First-principles data

Si(110), with one H on each top Si atom, etch step (*Si)(*SiH)2Si• + SF4(g) → (*Si)(*SiH)2SiF + SF3(g) (the dangling bond taking F from SF4), 1.25 nm² cell by transition-state theory on RPBE//r²SCAN+rVV10 (remark: r2SCAN+rVV10 missed its lab check on barriers; semilocal DFT tends to lower or remove radicals' barriers) → decadic logarithm of the barrier-crossing frequency per vacant site in s⁻¹ from the gas at 1 Torr and 25 °C -8.2, decadic logarithm of the barrier-crossing frequency per vacant site in s⁻¹ from the gas at 1 Torr and 250 °C -3.9, decadic logarithm of the barrier-crossing frequency per vacant site in s⁻¹ from the gas at 1 Torr and 600 °C -1.4
hydroxylated α-cristobalite SiO2(101) with 4.9 single silanols per nm², reaction Ni(CO)4 → Ni(CO)3* + CO (neutral ligand's displacement), 1.63 nm² cell by transition-state theory on HSE06-D3(BJ)//r²SCAN+rVV10 (remark: not checked against measurements) → log10 of the number of barrier crossings per second per free site from the gas at 1 Torr, 100 °C -5.6, log10 of the number of barrier crossings per second per free site from the gas at 1 Torr, 200 °C -3.9, log10 of the number of barrier crossings per second per free site from the gas at 1 Torr, 300 °C -2.7, log10 of the number of barrier crossings per second per free site from the gas at 1 Torr, 400 °C -1.9, log10 of the surface reaction rate constant in s⁻¹, starting from the adsorbed state, at 100 °C -0.3, log10 of the surface reaction rate constant in s⁻¹, starting from the adsorbed state, at 200 °C 2.7